First-principles data

At the DFT-r2SCAN level, Cd4Mg2Sr (space group I4/mmm, No. 139) shows an interband part of Im ε(ω) at a photon energy of 0.5 eV of 38, an interband part of Im ε(ω) at a photon energy of 0.75 eV of 52, an interband part of Im ε(ω) at a photon energy of 1 eV of 58, an interband part of Im ε(ω) at a photon energy of 1.25 eV of 61, an interband part of Im ε(ω) at a photon energy of 1.5 eV of 38 and an interband part of Im ε(ω) at a photon energy of 2 eV of 24. At the DFT-r2SCAN level, AuBiO3 (space group Cmcm, No. 63) shows a hull distance of 111 meV per atom, a cohesive energy per atom of 3.49 eV atom⁻¹, a ρ of 9.97 g/cc and an energy of formation including the spin-orbit interaction of -0.569 eV atom⁻¹. At the DFT-r2SCAN level, NbTi2Zr (space group Pmma, No. 51) shows a density of states at the Fermi energy of 0.91 per eV per atom. At the DFT-r2SCAN level, Zr2Au3Ga (space group Pmm2) shows a C44 of 66.7 GPa, a C55 of 35.4 GPa and a C66 of 40.3 GPa. According to DFT-r2SCAN, Au4LaCa3 (space group Im-3m, No. 229) has an unscreened plasma energy of the conduction electrons of 5.45 eV, a lowest plasmon energy of 2.54 eV, an optical transparency window width ΔE above the plasmon of 0.00 eV, a plasmonic figure of merit −ε′/ε″ at 633 nm of 0.99, a fraction of incident sunlight absorbed by an opaque specimen of 33 % and a luminous transmittance of a 10 nm thick film of 60 %. According to r²SCAN+U, TaMnMgO6 (space group P4_2nm, No. 102) has a density of states at the Fermi energy of 0.33 per eV per atom. At the DFT-r2SCAN level, Pa8LiS17 (space group C2/m, No. 12) shows a density of states at the Fermi energy of 0.42 per eV per atom. According to DFT-r2SCAN, In3Cu2Y (space group P6/mmm, No. 191) has an interband part of Im ε(ω) at a photon energy of 3 eV of 16 and an interband part of Im ε(ω) at a photon energy of 5 eV of 5.8. At the DFT-r2SCAN level, Pd4MgSc3 (space group R-3m, No. 166) shows a real permittivity ε′ at 633 nm of -4.6 and an absorptive part ε_2 of the complex permittivity for 633 nm light of 5.2. According to r²SCAN+U, GeVO5P (space group P-1, No. 2) has a hole effective mass at 17° from the normal to the bc plane of 4.0 m_e, a hole effective mass at 7° from the c axis of 14 m_e and a hole mass 6° off the (010) normal of 45 m_e. At the r²SCAN+U level, IrFeNiO6 (space group P-31c, No. 163) shows an average volume of nickel atoms by Bader partitioning of 8.8 Å3, an average volume of iron atoms by Bader partitioning of 7.2 Å3, an average volume of iridium atoms by Bader partitioning of 10.2 Å3 and an average volume of oxygen atoms by Bader partitioning of 11.2 Å3. At the r²SCAN+rVV10 level, In2(N2H6)F8·2H2O (space group P-1, No. 2) shows a hole effective mass at 12° from [111] of 6.1 m_e, a hole effective mass at 14° from [01−1] of 8.8 m_e and a hole effective mass at 26° from the normal to the bc plane of 26 m_e.